Computed values

Within r2SCAN+rVV10, Li10RhIrPd8In12 in F-43m, cubic is found to have a volume of 16 Å³/atom.

The neutral point defect V_Zn in Rb2CdZnH2Te2 in Pmc21, orthorhombic (Zn-rich) was studied in r2SCAN+rVV10, where its defect formation energy equals 1.5 eV.

Hf3CO4 in R-3m was studied in DD-RSH-CAM with spin-orbit coupling, where its theoretical excess of the least direct gap over the band gap by DD-RSH-CAM equals 0.80 eV.

CsC6 in R-3m, rhombohedral was studied in the RPA on formation and cohesion (on r2SCAN's orbitals), where its formation energy by the RPA equals -0.08 eV per atom.

Zn2TiSnN4 in Pmn21, orthorhombic was studied in r2SCAN+rVV10, where its net moment equals 0.0 μB/atom.

Mg2Ti3O8 in P63mc, hexagonal was studied in DFT-r2SCAN, where its density equals 3.77 g/cm³, its energy above competing phases equals 48 meV/atom and its cohesive energy equals 6.30 eV/atom.

A (210) slab of MnCo in Pm-3m, cubic was studied in DFT-r2SCAN, where its work function equals 4.0 eV.

AuTaO3 in C2/m, monoclinic was studied in DFT-HSE06, where its theoretical band gap equals 2.6 eV.

Within r2SCAN+rVV10, a (10-11) slab of Tl3ScIn2Se6 in P-3m1, trigonal is found to have a surface energy of 0.5 J/m2.

Within DFT-r2SCAN, Hf3Ti4Nb9Ge8C12 in R3m, rhombohedral is found to have a volume of 14 Å³/atom.

Within DFT-r2SCAN, a (110) slab of Ga2SiSe in I-42d, tetragonal is found to have an ionization energy of 5.2 eV.

Ni2FeSbO6 in R3, rhombohedral was studied in DFT-r2SCAN, where its gain of a spin spiral over the lowest collinear order equals 0.0 meV per magnetic atom, its twist of the spin spiral equals 0 ° per nm, its angle from collinear of the spiral's nearest spins that turn equals 0.00 ° and its share of a twist's cost that competing couplings take away equals 5 %.

PbY2WO7 in Cmcm, orthorhombic was studied in DFT-HSE06, where its theoretical band gap equals 1.8 eV.

The neutral point defect V_Cd in LiCdAl3As4 in P-43m, cubic was studied in r2SCAN+rVV10, where its change of the net moment by a vacancy equals 0.00 μB.

Within r2SCAN+U, with faces that a learned potential relaxed and DFT didn't, Sr8Ti7O20(O2)2 in P-1 is found to have a formation energy of a 5 nm particle, from slabs that a learned potential relaxed and DFT didn't of -3.143 eV per atom.

Within DFT-r2SCAN, RbAlTaO3F3 in Ima2, orthorhombic is found to have a density of 5.12 g/cm³, an energy above competing phases of 8 meV/atom and a cohesive energy of 5.95 eV/atom.

La8Ti7TcSb8O48 in P312, trigonal was studied in DFT-r2SCAN (remark: the magnetic order is undecided), where its net moment equals 0.0 μB/atom.

CaNbO3 in Pnma, orthorhombic was studied in DFT-r2SCAN, where its density equals 4.92 g/cm³, its energy above competing phases equals 62 meV/atom, its cohesive energy equals 6.47 eV/atom and its states at Fermi level equals 0.33 per eV per atom.

BaGdO2F in Imma, orthorhombic was studied in DFT-r2SCAN (remark: the magnetic order is undecided), where its largest atomic moment equals 6.84 μB, its magnetisation equals 0.00 T and its lead of parallel spins over the best other order equals -1 meV per magnetic atom.

Within DFT-r2SCAN, Bi2CuSbO4(TeO3)2 in P-1, triclinic is found to have an energy of formation of -1.2 eV/atom.

Sr2Sb in I4/mmm, tetragonal was studied in r2SCAN+rVV10, where its elongation of the equilibrium shape equals 1.09, its flatness of the equilibrium shape equals 1, its share of the equilibrium shape on its main form of face equals 28 %, its mean surface energy of the equilibrium shape equals 0.59 J/m², its formation energy of a 5 nm particle equals -0.882 eV per atom and its sphericity of the equilibrium shape equals 0.93.

Ni3In2Sb in P3m1, trigonal was studied in DFT (LDA), where its shear modulus equals 57 GPa and its Young's modulus equals 149 GPa.

CsRb3Cd4Cl12 in Im-3 was studied in DFT-HSE06, where its theoretical band gap equals 3.5 eV.

Mg11InSe8S4 in P1, triclinic was studied in the Bethe-Salpeter equation (on r2SCAN's bands), where its binding energy of the lowest singlet exciton by the Bethe-Salpeter equation equals 0.378 eV and its height of the lowest singlet exciton above the lowest triplet equals 47.5 meV.